Simulation summary

- orthorhombic FeNi₂Pd₂Zr (#44): EAM (force field) maximum zone-centre phonon frequency ω_max of the modelled cell 379.6 cm⁻¹
- rhombohedral AgBC₄NP₃ (#160): PET-MAD-S 1.6 (machine-learned potential) maximum zone-centre phonon frequency ω_max of the modelled cell 2210 cm⁻¹
- monoclinic BaSSe₅Ta₂ (#8): PET-MAD-S 1.6 (machine-learned potential) maximum zone-centre phonon frequency ω_max of the modelled cell 300.8 cm⁻¹
- BaSrTa2N2O4 (Cm): MACE-MPA-0 (machine-learned potential) maximum zone-centre phonon frequency ω_max of the modelled cell 913.0 cm⁻¹
- Li4Ti4Pt4Al3Ga (I4mm): PET-OMAD-S (machine-learned potential) maximum zone-centre phonon frequency ω_max of the modelled cell 451.9 cm⁻¹
- tetragonal FH₃Zr₄ (#121): SevenNet-0 (machine-learned potential) maximum zone-centre phonon frequency ω_max of the modelled cell 1404 cm⁻¹
- orthorhombic Al₂Au₄BaSn₂Sr (#74): MACE-MPA-0 (machine-learned potential) maximum zone-centre phonon frequency ω_max of the modelled cell 256.8 cm⁻¹, alloy formation enthalpy from the P4/nmm parent compounds BaAu₂AlSn and SrAu₂AlSn 1.270 meV/atom
- Tl2MnBr4Cl2 (I4/mmm): PBEsol maximum zone-centre phonon frequency ω_max of the modelled cell 356.2 cm⁻¹, maximum local spin moment 2.857 μB, magnetocrystalline anisotropy per atom (positive favours an easy axis over an easy plane) 0.092 meV/atom, magnetocrystalline anisotropy energy density (positive for an easy axis) 0.552 MJ/m³, orbital magnetic moment μL of the most magnetic species 0.062 μB
- monoclinic BrIK (#12): PBEsol maximum zone-centre phonon frequency ω_max of the modelled cell 184.6 cm⁻¹, alloy formation enthalpy from the C2/m parent compounds KBr₂ and KI₂ -39.49 meV/atom
- Hg6Cd2SeS3Te4 (Pm): PET-OMat-S (machine-learned potential) maximum zone-centre phonon frequency ω_max of the modelled cell 235.2 cm⁻¹, alloy formation enthalpy from the R3m parent compounds Hg₃CdSe₂Te₂ and Hg₃CdS₂Te₂ -2.686 meV/atom
- tetragonal Hf₆NiPtRh₈ (#139): MACE-MPA-0 (machine-learned potential) maximum zone-centre phonon frequency ω_max of the modelled cell 192.8 cm⁻¹, alloy formation enthalpy from the P4/mmm parent compounds Hf₃Rh₄Ni and Hf₃Rh₄Pt -13.55 meV/atom
- orthorhombic AsCuNaRb (#40): PET-OMat-S (machine-learned potential) maximum zone-centre phonon frequency ω_max of the modelled cell 270.1 cm⁻¹
- orthorhombic Co₄GeSi₃W₂ (#38): SevenNet-l3i5 (machine-learned potential) maximum zone-centre phonon frequency ω_max of the modelled cell 545.4 cm⁻¹, alloy formation enthalpy from the I4/mmm parent compounds Co₂WSi₂ and Co₂WGe₂ -2.340 meV/atom
- orthorhombic AuBr₅CuIRb₂ (#42): PET-OMat-S (machine-learned potential) maximum zone-centre phonon frequency ω_max of the modelled cell 293.1 cm⁻¹
- monoclinic BeHg₄SSe₃Te (#5): PET-OMAD-S (machine-learned potential) maximum zone-centre phonon frequency ω_max of the modelled cell 475.9 cm⁻¹, alloy formation enthalpy from the Imm2 parent compounds BeHg₄Se₃Te₂ and BeHg₄Se₃S₂ -0.257 meV/atom
- Pt6TeSe5 (R32): PET-MAD-S 1.6 (machine-learned potential) maximum zone-centre phonon frequency ω_max of the modelled cell 190.8 cm⁻¹
- orthorhombic B₈IrPt₃ (#42): PET-OMAD-S (machine-learned potential) maximum zone-centre phonon frequency ω_max of the modelled cell 818.1 cm⁻¹
- orthorhombic CsKMgS₄Sn (#23): MACE-MPA-0 (machine-learned potential) maximum zone-centre phonon frequency ω_max of the modelled cell 330.6 cm⁻¹, alloy formation enthalpy from the I4̄2m parent compounds Cs₂MgSnS₄ and K₂MgSnS₄ 16.27 meV/atom
- Ga12Te5SeS4 (P2/m): MACE-MPA-0 (machine-learned potential) maximum zone-centre phonon frequency ω_max of the modelled cell 160.2 cm⁻¹, alloy formation enthalpy from the R3̄m parent compounds Ga₆Se₃S₂ and Ga₆Te₃S₂ 2.018 meV/atom
- rhombohedral AlLaS₃ (#167): PET-MAD-S 1.6 (machine-learned potential) maximum zone-centre phonon frequency ω_max of the modelled cell 395.7 cm⁻¹
- Ti2CoNi (Amm2): SevenNet-0 (machine-learned potential) maximum zone-centre phonon frequency ω_max of the modelled cell 259.5 cm⁻¹
- tetragonal CoFe₂Ga₈Ru₅ (#139): MACE-MPA-0 (machine-learned potential) maximum zone-centre phonon frequency ω_max of the modelled cell 225.8 cm⁻¹, alloy formation enthalpy from the P4/mmm parent compounds FeCo₃Ga₄ and FeRu₃Ga₄ 0.852 meV/atom
- K3RbGe2I8 (Amm2): PET-MAD-S 1.6+D3(BJ) (machine-learned potential) maximum zone-centre phonon frequency ω_max of the modelled cell 155.0 cm⁻¹
- Ba2SrPbO5 (P-42m): MACE-MPA-0 (machine-learned potential) maximum zone-centre phonon frequency ω_max of the modelled cell 561.8 cm⁻¹
- Ba2UMnS5O (I4mm): r2SCAN (remark: doubtful) maximum zone-centre phonon frequency ω_max of the modelled cell 609.1 cm⁻¹
- Rb2Bi2O5 (P1): r2SCAN (remark: doubtful: the cells may differ in a second way, such as a distortion that only some of them made, so their differences needn't come from the stated change) maximum zone-centre phonon frequency ω_max of the modelled cell 616.8 cm⁻¹, harmonic mean of the directional hole effective masses 4.910 m_0
- orthorhombic GeSc₄SiZn₆ (#42): PET-MAD-S 1.6 (machine-learned potential) maximum zone-centre phonon frequency ω_max of the modelled cell 318.6 cm⁻¹
- monoclinic Ba₈Fe₃GaSe₄ (#8): SevenNet-l3i5 (machine-learned potential) (remark: doubtful: it relaxed to a cell whose proportions differ from the given one's by over 8%) maximum zone-centre phonon frequency ω_max of the modelled cell 385.4 cm⁻¹
- Cs2Cu2Cd2SeS3 (Cm): PBEsol maximum zone-centre phonon frequency ω_max of the modelled cell 397.5 cm⁻¹
- tetragonal Pb₃S₂Se₂Sn₅Te₄ (#107): PET-OMat-S (machine-learned potential) maximum zone-centre phonon frequency ω_max of the modelled cell 186.3 cm⁻¹
- BaCdCu4O6 (C2/m): PBEsol (remark: doubtful: it relaxed to a cell whose proportions differ from the given one's by over 8%) maximum zone-centre phonon frequency ω_max of the modelled cell 623.5 cm⁻¹, alloy formation enthalpy from the Cmmm parent compounds BaCu₂O₃ and CdCu₂O₃ 33.21 meV/atom
- CsFeI3 (C2/m): PBEsol maximum zone-centre phonon frequency ω_max of the modelled cell 266.6 cm⁻¹, maximum local spin moment 3.272 μB